Sr3PtSn3 in P-1, neutral vacant strontium site (15-fold site), relative to the pure elements, supercell of 28 atoms
functional: r²SCAN
formation energy: 2.93 eV

BaCaAsF in P4/nmm, (101) face, 8.4 Å thick film
functional: LDA
remark: doubtful: the cells may differ in a second way, such as a distortion that only some of them made, so their differences needn't come from the stated change
ionization potential: 3.64 eV

La2Fe3 in P-3m1
functional: PBEsol
cell parameter a: 4.058 angstrom
lattice parameter c: 7.834 angstrom
density ρ: 6.618 g cm⁻³
mean nearest-neighbour distance: 2.438 angstrom
minimum interatomic distance: 2.369 angstrom

MgPt9Al2 in P4/mmm, neutral vacant aluminum site, supercell size: 48 atoms
functional: HSE06
density of states within about 0.4 eV of the Fermi energy: 0.550 states/eV per atom

Ti2ZnN in Cmcm, (001) face, 6.2 Å thick film
functional: rVV10
work function φ: 4.05 eV

ZnTiNb2O8 in P2, neutral vacant oxygen site (site 2 of 4), supercell size: 24 atoms
functional: r2SCAN+D3(BJ)-ATM
calculated maximum bandgap in the neighbourhood of the Fermi energy: 2.502 eV
calculated gap between the highest occupied and lowest unoccupied levels: 0.188 eV

Ta6WC7 in C2/m
functional: SevenNet-0 (machine-learned potential)
remark: without LO-TO splitting
top zone-centre optical mode: 566 cm^-1

LaCoPbGeSi in Imm2
functional: mBEEF
density of states within about 0.4 eV of the Fermi energy: 0.385 states/eV per atom

FrLiHgSe2 in I-4m2, (100) surface, 6.6 Å film
functional: PBEsol
ionization potential: 4.49 eV

FePt2Ni in P4/mmm, substitutional tin impurity at the nickel site, substituted fraction x = 1/8
functional: PBEsol
remark: doubtful
net spin magnetisation per cell: 35.37 μB

Ti10Si7 in P-31m
functional: PBEsol
density of states within about 0.4 eV of the Fermi energy: 0.722 states/eV per atom

orthorhombic CaFeO3, (100) face, 5.3 Å thick film
functional: r2SCAN+rVV10
magnetization M: 0.80 Bohr magnetons per atom